According to r2SCAN+rVV10, a top Ni atom (originally bonded to 5 Cl) carrying 1 TMEDA (TMEDA = tetramethylethylenediamine) on NiCl2(10-14) (1.44 nm² cell) has a Bader charge of the Ni atom of 1.12 e, a total Bader charge of the ligands of 0.25 e, an outward displacement of the Ni atom of 0.35 Å, a length of the Ni atom's shortest bond to the surface of 2.34 Å and a number of the Ni atom's remaining bonds to the surface of 5.

At the DFT-r2SCAN level, Ni in an interstitial position in B4C (tetraboron carbide) [Cm] shows a Bader charge of the Ni atom (defect charge +2) of 0.57 e, a Bader charge of the Ni atom (defect charge +1) of 0.36 e, a Bader charge of the Ni atom (defect charge 0) of 0.19 e and a Bader charge of the Ni atom (defect charge -2) of 0.27 e.

At the r2SCAN+rVV10 level, Ni in an interstitial position in α-germanium(II) telluride shows a Bader charge of the Ni atom (defect charge 0) of -0.09 e.

According to r2SCAN+rVV10, the added Ni atom (originally bonded to 3 Ni) carrying 2 PF3 on Ni(111) with an adatom (1.30 nm² cell) (remark: a state may be metastable) has a Bader charge of the Ni atom of -0.01 e, a total Bader charge of the ligands of -0.12 e, an outward displacement of the Ni atom of 0.09 Å, a length of the Ni atom's shortest bond to the surface of 2.30 Å and a number of the Ni atom's remaining bonds to the surface of 3.

At the DFT-r2SCAN level, Ni substituting for Si in 3C-carborundum [F-43m] shows a Bader charge of the Ni atom (defect charge +2) of 0.74 e, a Bader charge of the Ni atom (defect charge +1) of 0.75 e, a Bader charge of the Ni atom (defect charge 0) of 0.77 e and a Bader charge of the Ni atom (defect charge -1) of 0.80 e.

At the DFT-r2SCAN level, Ni substituting for Pb in tetragonal lead titanium oxide shows a Bader charge of the Ni atom (defect charge 0) of 1.02 e and a Bader charge of the Ni atom (defect charge -1) of 0.78 e.

According to DFT-r2SCAN, interstitial Ni in bixbyite In2O3 [Ia-3] has a Bader charge of the Ni atom (defect charge +4) of 1.41 e, a Bader charge of the Ni atom (defect charge +3) of 1.26 e and a Bader charge of the Ni atom (defect charge +2) of 1.14 e.

According to r2SCAN+rVV10, Ni in an interstitial position in ZnTe (zinc telluride) has a Bader charge of the Ni atom (defect charge +1) of 0.18 e and a Bader charge of the Ni atom (defect charge 0) of -0.05 e.

At the r2SCAN+rVV10 level, Ni in an interstitial position in 2H-molybdenum(IV) sulfide shows a Bader charge of the Ni atom (defect charge +1) of 0.50 e and a Bader charge of the Ni atom (defect charge 0) of 0.42 e.

According to r2SCAN+rVV10, Ni on W's site in 2H-WS2 [P63/mmc] has a Bader charge of the Ni atom (defect charge -1) of 0.56 e.

At the DFT-r2SCAN level, Ni substituting for Al in GaAl7N8 [Cm] (ordered compound, not a random alloy, Wyckoff site 2a, 4 × N at d_avg = 1.90 Å) shows a Bader charge of the Ni atom (defect charge +2) of 1.21 e, a Bader charge of the Ni atom (defect charge +1) of 1.20 e, a Bader charge of the Ni atom (defect charge 0) of 1.19 e, a Bader charge of the Ni atom (defect charge -1) of 1.02 e and a Bader charge of the Ni atom (defect charge -2) of 0.54 e.